Relaxed structures from a DFT study of interstitial Na at the threading edge (a-type) dislocation in AlN (P63mc)

They can include metastable forms and reference structures, such as a clean host or a free molecule. Learned potentials proposed many of the starting structures, and made any amorphous part.

The defect in the perfect supercell (Al336N336Na, charge +1), relaxed in r2SCAN:
673
Lattice="17.088 -18.8346 0 20.1949 18.8346 0 0 0 9.9566" pbc="T T T"
Na 15.913 -16.363 0.898
N 15.563 -14.354 1.879
N 18.643 -14.341 1.903
N 21.752 -14.348 1.888
N 10.872 -11.658 1.884
N 13.978 -11.655 1.885
N 17.089 -11.65 1.89
N 23.305 -11.657 1.885
N 20.204 -11.649 1.886
N 9.319 -8.968 1.883
N 12.424 -8.964 1.883
N 15.534 -8.963 1.883
N 18.644 -8.962 1.885
N 21.752 -8.963 1.884
N 24.857 -8.967 1.883
N 7.767 -6.279 1.883
N 10.872 -6.275 1.882
N 13.98 -6.274 1.882
N 17.088 -6.274 1.883
N 20.196 -6.274 1.883
N 23.303 -6.275 1.882
N 26.408 -6.279 1.883
N 29.514 -6.282 1.883
N 6.215 -3.589 1.883
N 9.321 -3.586 1.882
N 12.427 -3.585 1.882
N 15.534 -3.585 1.882
N 18.642 -3.584 1.882
N 21.748 -3.585 1.882
N 24.854 -3.586 1.882
N 27.96 -3.589 1.883
N 31.065 -3.593 1.885
N 1.554 -0.887 1.891
N 4.664 -0.899 1.884
N 7.769 -0.897 1.883
N 10.875 -0.896 1.882
N 13.982 -0.895 1.881
N 17.088 -0.895 1.881
N 20.194 -0.895 1.881
N 23.3 -0.895 1.882
N 26.405 -0.897 1.882
N 29.511 -0.899 1.883
N 32.615 -0.903 1.89
N 35.722 -0.904 1.903
N 3.098 1.788 1.891
N 6.219 1.797 1.884
N 9.325 1.795 1.883
N 12.43 1.795 1.882
N 15.535 1.795 1.881
N 18.641 1.795 1.881
N 21.747 1.795 1.881
N 24.852 1.795 1.882
N 27.957 1.794 1.883
N 31.064 1.794 1.885
N 34.193 1.77 1.879
N 7.77 4.486 1.884
N 10.876 4.485 1.882
N 13.982 4.485 1.882
N 17.088 4.484 1.881
N 20.194 4.484 1.881
N 23.3 4.485 1.882
N 26.406 4.485 1.883
N 29.513 4.485 1.884
N 32.62 4.486 1.892
N 9.322 7.176 1.883
N 12.428 7.174 1.882
N 15.535 7.174 1.882
N 18.641 7.174 1.882
N 21.748 7.174 1.882
N 24.854 7.174 1.882
N 27.961 7.175 1.883
N 10.874 9.865 1.883
N 13.98 9.862 1.883
N 17.088 9.863 1.883
N 20.195 9.863 1.883
N 23.301 9.863 1.883
N 26.408 9.864 1.883
N 15.532 12.549 1.884
N 18.641 12.552 1.885
N 21.748 12.552 1.884
N 24.856 12.552 1.883
N 17.084 15.233 1.886
N 20.195 15.242 1.888
N 23.302 15.24 1.884
N 17.07 -17.03 2.523
Al 13.96 -15.235 2.494
Al 20.208 -15.246 2.474
Al 21.757 -12.55 2.477
Al 12.42 -12.546 2.477
Al 15.533 -12.536 2.476
Al 18.657 -12.529 2.475
Al 10.87 -9.86 2.473
Al 13.978 -9.85 2.474
Al 20.202 -9.852 2.474
Al 23.306 -9.861 2.473
Al 26.41 -9.865 2.472
Al 17.089 -9.848 2.477
Al 9.32 -7.173 2.472
Al 12.426 -7.167 2.472
Al 15.534 -7.164 2.472
Al 18.643 -7.164 2.473
Al 21.751 -7.168 2.473
Al 24.855 -7.173 2.472
Al 27.959 -7.178 2.472
Al 4.666 -4.492 2.473
Al 7.77 -4.486 2.472
Al 10.875 -4.481 2.472
Al 13.981 -4.478 2.471
Al 17.088 -4.478 2.471
Al 20.195 -4.478 2.472
Al 23.3 -4.481 2.472
Al 26.404 -4.486 2.472
Al 29.508 -4.491 2.473
Al 3.118 -1.804 2.469
Al 6.222 -1.798 2.474
Al 9.325 -1.793 2.472
Al 12.43 -1.791 2.471
Al 15.535 -1.79 2.471
Al 18.641 -1.79 2.471
Al 21.746 -1.791 2.471
Al 24.85 -1.794 2.472
Al 27.953 -1.798 2.473
Al 31.054 -1.804 2.477
Al 34.16 -1.821 2.475
Al 1.586 0.878 2.545
Al 4.675 0.892 2.469
Al 7.777 0.896 2.473
Al 10.879 0.898 2.472
Al 13.983 0.899 2.471
Al 17.088 0.899 2.471
Al 20.193 0.898 2.471
Al 23.297 0.898 2.471
Al 26.4 0.896 2.472
Al 29.501 0.892 2.474
Al 32.605 0.888 2.476
Al 6.224 3.59 2.475
Al 9.326 3.588 2.472
Al 12.431 3.588 2.471
Al 15.535 3.588 2.471
Al 18.641 3.588 2.471
Al 21.746 3.588 2.471
Al 24.85 3.588 2.472
Al 27.954 3.588 2.473
Al 31.056 3.589 2.477
Al 7.773 6.281 2.473
Al 10.877 6.278 2.472
Al 13.982 6.277 2.471
Al 17.088 6.276 2.471
Al 20.194 6.277 2.471
Al 23.299 6.277 2.472
Al 26.405 6.278 2.472
Al 29.51 6.281 2.474
Al 12.427 8.966 2.472
Al 15.534 8.965 2.472
Al 18.641 8.965 2.472
Al 21.748 8.965 2.472
Al 24.854 8.967 2.472
Al 27.96 8.969 2.472
Al 13.977 11.652 2.473
Al 17.086 11.652 2.473
Al 20.195 11.652 2.473
Al 23.303 11.654 2.473
Al 26.41 11.656 2.472
Al 15.526 14.336 2.474
Al 18.64 14.339 2.477
Al 21.751 14.34 2.475
Al 20.201 17.028 2.474
Al 17.147 -15.146 2.662
Al 35.671 0.795 2.661
N 13.979 -15.246 4.385
N 20.203 -15.241 4.374
N 12.425 -12.553 4.376
N 21.752 -12.551 4.377
N 15.527 -12.537 4.375
N 18.653 -12.533 4.374
N 10.874 -9.863 4.373
N 13.978 -9.852 4.371
N 17.089 -9.854 4.375
N 20.199 -9.853 4.373
N 23.303 -9.862 4.373
N 26.408 -9.866 4.372
N 9.322 -7.175 4.372
N 12.427 -7.169 4.371
N 15.534 -7.168 4.372
N 18.642 -7.167 4.372
N 21.749 -7.169 4.372
N 24.854 -7.174 4.372
N 27.959 -7.177 4.372
N 4.668 -4.495 4.372
N 7.771 -4.486 4.372
N 10.875 -4.482 4.371
N 13.981 -4.48 4.371
N 17.088 -4.48 4.371
N 20.194 -4.48 4.371
N 23.3 -4.482 4.371
N 26.405 -4.485 4.372
N 29.51 -4.489 4.372
N 3.125 -1.816 4.366
N 6.221 -1.798 4.374
N 9.325 -1.794 4.371
N 12.43 -1.792 4.371
N 15.535 -1.791 4.37
N 18.641 -1.791 4.37
N 21.747 -1.792 4.37
N 24.852 -1.794 4.371
N 27.956 -1.796 4.372
N 31.06 -1.8 4.375
N 34.162 -1.816 4.374
N 4.688 0.893 4.366
N 7.78 0.895 4.371
N 10.88 0.897 4.371
N 13.983 0.898 4.37
N 17.088 0.898 4.37
N 20.194 0.898 4.37
N 23.298 0.897 4.37
N 26.402 0.896 4.371
N 29.502 0.893 4.371
N 32.602 0.893 4.375
N 6.221 3.589 4.375
N 9.325 3.588 4.372
N 12.43 3.588 4.371
N 15.535 3.588 4.37
N 18.641 3.588 4.37
N 21.747 3.588 4.371
N 24.853 3.588 4.371
N 27.959 3.587 4.372
N 31.065 3.588 4.376
N 7.769 6.28 4.373
N 10.875 6.278 4.372
N 13.981 6.278 4.371
N 17.088 6.278 4.371
N 20.194 6.277 4.371
N 23.301 6.277 4.371
N 26.408 6.278 4.372
N 29.514 6.279 4.373
N 12.426 8.967 4.371
N 15.533 8.967 4.372
N 18.641 8.967 4.372
N 21.748 8.967 4.372
N 24.856 8.967 4.372
N 27.963 8.968 4.372
N 13.977 11.655 4.372
N 17.086 11.655 4.373
N 20.195 11.655 4.373
N 23.304 11.655 4.372
N 26.412 11.655 4.372
N 15.526 14.339 4.374
N 18.639 14.343 4.377
N 21.751 14.343 4.375
N 20.194 17.03 4.374
N 17.097 -15.158 4.539
N 35.657 0.844 4.539
N 1.633 0.851 4.481
Al 17.101 -17.049 4.609
Al 15.497 -14.305 5
Al 18.698 -14.301 5.004
Al 21.767 -14.342 4.966
Al 10.865 -11.652 4.964
Al 23.311 -11.653 4.964
Al 13.968 -11.636 4.96
Al 17.095 -11.641 4.961
Al 20.21 -11.637 4.967
Al 9.317 -8.966 4.962
Al 12.421 -8.957 4.961
Al 15.534 -8.955 4.962
Al 18.646 -8.955 4.963
Al 21.755 -8.958 4.963
Al 24.858 -8.966 4.962
Al 7.768 -6.279 4.961
Al 10.872 -6.273 4.961
Al 13.98 -6.27 4.961
Al 17.089 -6.269 4.961
Al 20.197 -6.27 4.961
Al 23.303 -6.273 4.961
Al 26.407 -6.279 4.961
Al 29.512 -6.284 4.962
Al 6.219 -3.593 4.962
Al 9.323 -3.586 4.961
Al 12.429 -3.584 4.96
Al 15.535 -3.582 4.96
Al 18.642 -3.582 4.96
Al 21.748 -3.584 4.96
Al 24.852 -3.587 4.961
Al 27.956 -3.591 4.961
Al 31.06 -3.598 4.963
Al 1.574 -0.953 4.969
Al 35.715 -0.972 5.004
Al 4.671 -0.903 4.96
Al 7.776 -0.898 4.961
Al 10.879 -0.895 4.961
Al 13.983 -0.894 4.96
Al 17.088 -0.894 4.96
Al 20.194 -0.894 4.96
Al 23.298 -0.896 4.96
Al 26.401 -0.898 4.961
Al 29.504 -0.902 4.962
Al 32.61 -0.912 4.961
Al 3.166 1.804 4.969
Al 6.237 1.794 4.962
Al 9.332 1.795 4.961
Al 12.433 1.795 4.96
Al 15.536 1.795 4.96
Al 18.641 1.795 4.96
Al 21.745 1.795 4.96
Al 24.848 1.794 4.96
Al 27.948 1.793 4.961
Al 31.042 1.793 4.96
Al 34.118 1.803 5
Al 7.778 4.488 4.963
Al 10.879 4.485 4.961
Al 13.983 4.484 4.96
Al 17.088 4.484 4.96
Al 20.193 4.484 4.96
Al 23.298 4.484 4.96
Al 26.402 4.485 4.961
Al 29.504 4.488 4.964
Al 32.604 4.495 4.971
Al 9.325 7.177 4.962
Al 12.429 7.174 4.961
Al 15.535 7.172 4.961
Al 18.641 7.172 4.961
Al 21.747 7.173 4.961
Al 24.852 7.174 4.961
Al 27.957 7.176 4.962
Al 10.874 9.864 4.961
Al 13.979 9.86 4.961
Al 17.087 9.859 4.962
Al 20.194 9.859 4.962
Al 23.301 9.861 4.962
Al 26.408 9.863 4.961
Al 15.529 12.544 4.963
Al 18.64 12.544 4.964
Al 21.75 12.545 4.963
Al 24.859 12.547 4.962
Al 17.076 15.222 4.967
Al 20.197 15.226 4.966
Al 23.313 15.227 4.962
N 15.491 -14.307 6.885
N 18.688 -14.312 6.879
N 21.762 -14.342 6.867
N 10.869 -11.655 6.864
N 23.308 -11.654 6.863
N 13.966 -11.637 6.859
N 17.095 -11.648 6.863
N 20.205 -11.644 6.868
N 9.318 -8.967 6.861
N 12.421 -8.959 6.86
N 15.533 -8.961 6.862
N 18.645 -8.96 6.862
N 21.753 -8.961 6.862
N 24.857 -8.967 6.861
N 7.767 -6.279 6.861
N 10.871 -6.274 6.86
N 13.98 -6.273 6.861
N 17.088 -6.273 6.861
N 20.197 -6.273 6.861
N 23.303 -6.275 6.861
N 26.408 -6.278 6.861
N 29.513 -6.282 6.861
N 6.216 -3.591 6.862
N 9.321 -3.586 6.861
N 12.427 -3.585 6.86
N 15.534 -3.584 6.86
N 18.642 -3.584 6.86
N 21.748 -3.585 6.86
N 24.854 -3.586 6.86
N 27.959 -3.59 6.861
N 31.064 -3.596 6.862
N 1.567 -0.964 6.853
N 35.72 -0.957 6.879
N 4.663 -0.899 6.864
N 7.771 -0.897 6.861
N 10.876 -0.896 6.86
N 13.982 -0.895 6.86
N 17.088 -0.895 6.86
N 20.194 -0.895 6.86
N 23.3 -0.895 6.86
N 26.404 -0.897 6.861
N 29.509 -0.899 6.862
N 32.616 -0.909 6.863
N 3.171 1.816 6.853
N 6.235 1.796 6.863
N 9.33 1.796 6.861
N 12.431 1.795 6.86
N 15.536 1.795 6.86
N 18.641 1.795 6.859
N 21.746 1.795 6.86
N 24.849 1.795 6.86
N 27.95 1.795 6.86
N 31.042 1.796 6.858
N 34.117 1.81 6.885
N 7.775 4.488 6.862
N 10.878 4.486 6.861
N 13.983 4.485 6.86
N 17.088 4.484 6.86
N 20.194 4.484 6.86
N 23.299 4.485 6.86
N 26.405 4.485 6.861
N 29.509 4.486 6.864
N 32.611 4.491 6.872
N 9.323 7.176 6.861
N 12.429 7.174 6.861
N 15.535 7.173 6.86
N 18.641 7.173 6.86
N 21.747 7.173 6.86
N 24.854 7.174 6.861
N 27.96 7.175 6.862
N 10.874 9.865 6.861
N 13.98 9.862 6.861
N 17.087 9.861 6.861
N 20.194 9.861 6.861
N 23.302 9.861 6.861
N 26.408 9.863 6.861
N 15.531 12.547 6.863
N 18.64 12.548 6.863
N 21.749 12.547 6.862
N 24.858 12.548 6.861
N 17.08 15.23 6.868
N 20.195 15.23 6.867
N 23.31 15.227 6.863
N 17.106 -17.052 7.061
Al 17.093 -15.148 7.328
Al 1.676 0.826 7.301
Al 35.646 0.842 7.328
Al 15.523 -12.498 7.44
Al 13.982 -4.477 7.45
Al 17.088 -4.477 7.45
Al 20.195 -4.478 7.45
Al 12.43 -1.791 7.45
Al 15.535 -1.79 7.449
Al 18.641 -1.79 7.449
Al 21.746 -1.791 7.449
Al 24.849 -1.794 7.45
Al 13.984 0.899 7.449
Al 17.088 0.899 7.449
Al 20.193 0.898 7.449
Al 23.296 0.897 7.449
Al 32.566 0.878 7.44
Al 12.431 3.588 7.45
Al 15.536 3.588 7.449
Al 18.641 3.588 7.449
Al 21.745 3.588 7.449
Al 24.849 3.588 7.45
Al 13.982 6.277 7.45
Al 17.088 6.276 7.45
Al 20.194 6.276 7.45
Al 23.299 6.277 7.45
Al 13.956 -15.233 7.471
Al 20.224 -15.237 7.47
Al 12.418 -12.543 7.453
Al 18.658 -12.522 7.471
Al 21.76 -12.546 7.455
Al 10.869 -9.858 7.451
Al 23.306 -9.86 7.452
Al 26.41 -9.865 7.451
Al 13.973 -9.841 7.451
Al 17.092 -9.844 7.451
Al 20.203 -9.848 7.454
Al 9.32 -7.172 7.45
Al 12.424 -7.163 7.45
Al 15.534 -7.162 7.451
Al 18.644 -7.163 7.451
Al 21.751 -7.167 7.451
Al 24.855 -7.173 7.451
Al 27.959 -7.178 7.451
Al 4.67 -4.498 7.453
Al 7.771 -4.486 7.451
Al 10.875 -4.48 7.45
Al 23.3 -4.481 7.45
Al 26.404 -4.486 7.45
Al 29.507 -4.492 7.451
Al 3.131 -1.827 7.462
Al 6.224 -1.799 7.451
Al 9.326 -1.794 7.45
Al 27.951 -1.799 7.451
Al 31.053 -1.808 7.451
Al 34.155 -1.826 7.471
Al 4.701 0.893 7.462
Al 7.785 0.896 7.452
Al 10.882 0.898 7.45
Al 26.396 0.895 7.45
Al 29.49 0.892 7.451
Al 6.229 3.591 7.453
Al 9.329 3.589 7.451
Al 27.951 3.588 7.451
Al 31.052 3.589 7.453
Al 7.774 6.282 7.452
Al 10.877 6.278 7.451
Al 26.404 6.278 7.451
Al 29.508 6.282 7.452
Al 12.427 8.966 7.45
Al 15.533 8.964 7.45
Al 18.64 8.964 7.451
Al 21.748 8.965 7.451
Al 24.854 8.966 7.451
Al 27.96 8.969 7.451
Al 13.976 11.652 7.451
Al 17.085 11.651 7.452
Al 20.194 11.651 7.452
Al 23.304 11.652 7.451
Al 26.411 11.655 7.451
Al 15.524 14.334 7.454
Al 18.638 14.334 7.455
Al 21.753 14.335 7.453
Al 20.201 17.01 7.47
Al 17.165 -17.086 8.997
N 17.073 -15.22 9.281
N 15.53 -12.481 9.337
N 12.425 -7.166 9.35
N 15.534 -7.165 9.35
N 10.875 -4.481 9.35
N 13.981 -4.479 9.349
N 17.088 -4.479 9.349
N 20.195 -4.48 9.349
N 23.3 -4.483 9.35
N 26.404 -4.486 9.35
N 6.219 -1.797 9.35
N 9.324 -1.793 9.35
N 12.429 -1.792 9.349
N 15.535 -1.791 9.349
N 18.641 -1.791 9.349
N 21.746 -1.792 9.349
N 24.851 -1.794 9.349
N 1.629 0.853 9.261
N 10.878 0.898 9.35
N 13.983 0.898 9.349
N 17.088 0.899 9.349
N 20.193 0.898 9.349
N 23.298 0.897 9.349
N 26.399 0.895 9.35
N 32.555 0.863 9.337
N 35.699 0.896 9.281
N 12.429 3.588 9.349
N 15.535 3.588 9.349
N 18.641 3.588 9.349
N 21.747 3.588 9.349
N 24.853 3.588 9.35
N 13.981 6.278 9.349
N 17.088 6.278 9.349
N 20.195 6.278 9.349
N 23.301 6.278 9.35
N 12.426 8.967 9.35
N 13.994 -15.255 9.381
N 20.19 -15.25 9.367
N 12.43 -12.555 9.355
N 18.638 -12.552 9.369
N 21.748 -12.555 9.354
N 10.874 -9.863 9.351
N 20.196 -9.86 9.354
N 23.302 -9.864 9.352
N 26.408 -9.866 9.35
N 13.975 -9.844 9.351
N 17.092 -9.845 9.351
N 9.322 -7.174 9.35
N 18.643 -7.165 9.35
N 21.748 -7.171 9.351
N 24.854 -7.175 9.35
N 27.959 -7.178 9.35
N 4.665 -4.491 9.352
N 7.77 -4.486 9.35
N 29.509 -4.491 9.351
N 3.115 -1.805 9.359
N 27.953 -1.798 9.35
N 31.054 -1.808 9.351
N 34.17 -1.794 9.369
N 4.674 0.896 9.359
N 7.775 0.897 9.352
N 29.494 0.891 9.351
N 6.215 3.589 9.353
N 9.323 3.588 9.351
N 27.959 3.587 9.351
N 31.069 3.584 9.355
N 7.768 6.279 9.351
N 10.874 6.278 9.35
N 26.408 6.278 9.35
N 29.516 6.278 9.352
N 15.534 8.967 9.35
N 18.641 8.967 9.35
N 21.748 8.967 9.35
N 24.856 8.967 9.35
N 27.963 8.968 9.35
N 13.978 11.656 9.351
N 17.087 11.657 9.352
N 20.194 11.657 9.352
N 23.302 11.657 9.351
N 26.411 11.656 9.35
N 15.53 14.346 9.354
N 18.641 14.349 9.355
N 21.748 14.347 9.353
N 20.195 17.046 9.367
Al 18.634 -14.355 9.946
Al 21.756 -14.347 9.946
Al 15.526 -14.228 9.871
Al 10.867 -11.653 9.941
Al 23.307 -11.656 9.942
Al 13.961 -11.621 9.945
Al 17.102 -11.621 9.949
Al 20.204 -11.65 9.945
Al 9.317 -8.966 9.94
Al 12.419 -8.952 9.941
Al 15.534 -8.951 9.94
Al 18.648 -8.952 9.942
Al 21.753 -8.961 9.941
Al 24.857 -8.967 9.94
Al 7.768 -6.279 9.94
Al 10.871 -6.271 9.94
Al 13.98 -6.269 9.939
Al 17.089 -6.268 9.94
Al 20.198 -6.27 9.94
Al 23.303 -6.275 9.94
Al 26.407 -6.28 9.94
Al 29.511 -6.285 9.94
Al 6.218 -3.591 9.94
Al 9.322 -3.586 9.94
Al 12.428 -3.583 9.939
Al 15.535 -3.582 9.939
Al 18.642 -3.582 9.939
Al 21.748 -3.584 9.939
Al 24.852 -3.587 9.939
Al 27.955 -3.593 9.94
Al 31.059 -3.602 9.942
Al 1.565 -0.902 9.943
Al 4.671 -0.903 9.942
Al 7.774 -0.897 9.94
Al 10.878 -0.895 9.939
Al 13.983 -0.894 9.939
Al 17.088 -0.894 9.938
Al 20.193 -0.894 9.938
Al 23.297 -0.896 9.939
Al 26.4 -0.899 9.939
Al 29.5 -0.905 9.94
Al 32.597 -0.928 9.949
Al 35.73 -0.889 9.946
Al 34.066 1.74 9.871
Al 3.117 1.786 9.943
Al 6.228 1.796 9.943
Al 9.329 1.795 9.94
Al 12.432 1.795 9.939
Al 15.536 1.795 9.938
Al 18.64 1.795 9.938
Al 21.744 1.795 9.939
Al 24.846 1.794 9.939
Al 27.943 1.793 9.941
Al 31.025 1.792 9.945
Al 7.774 4.487 9.941
Al 10.878 4.485 9.939
Al 13.983 4.484 9.939
Al 17.088 4.484 9.938
Al 20.193 4.484 9.939
Al 23.298 4.484 9.939
Al 26.402 4.485 9.94
Al 29.506 4.487 9.941
Al 9.324 7.176 9.94
Al 12.429 7.174 9.939
Al 15.535 7.173 9.939
Al 18.641 7.173 9.939
Al 21.747 7.173 9.939
Al 24.852 7.174 9.939
Al 27.958 7.176 9.94
Al 10.874 9.863 9.94
Al 13.98 9.861 9.94
Al 17.087 9.861 9.94
Al 20.194 9.861 9.94
Al 23.301 9.862 9.94
Al 26.408 9.864 9.94
Al 15.531 12.547 9.941
Al 18.64 12.549 9.942
Al 21.749 12.549 9.941
Al 24.857 12.549 9.941
Al 17.084 15.234 9.945
Al 20.196 15.238 9.946
Al 23.307 15.234 9.944
Al 32.611 4.491 9.951
